| Formula | Case | Theory | Remark | Result |
|---|---|---|---|---|
| otherwise clean GaAs(110) surface | reaction CH3* + H* → CH4(g) (recombinative desorption) at two bonded surface atoms (Ga-CH3 and As-H), in-plane supercell area 1.35 nm² | RPBE//r²SCAN+rVV10 | not checked against measurements | reaction energy ΔEr to the isolated products -0.69 eV; ΔEr to the adsorbed product state, prior to desorption -0.55 eV; energy required to desorb the gaseous product -0.14 eV |
| rutile TiO2 with 1 Y for Ti and 1 interstitial H in 16 formula units | lowest arrangement found, stress-free, space group P1, the ideal rutile cell's axes a ≤ b, single domain at 0 K and fixed strain | LDA | the same calculation in r2SCAN+rVV10 missed its lab check; the rutile cell can't hold a distortion that may lower it; the cell is polar, so this may be a frozen ferroelectric's response; undoped rutile TiO2 comes out much too soft | effective k value along c over ±1 MV/cm 230; induced polarization P_ind at E = 1 MV/cm (along c, stiffer polarity) 16.15 μC/cm2; charged energy density at 1 MV/cm along c, in the less polarisable sense 7.38 J/cm³; change in c-axis polarization on applying 1 MV/cm along c with the softer polarity 24.44 μC/cm2; c-axis energy storage density (ESD) at 1 MV/cm for the softer polarity 10.97 J/cm³ |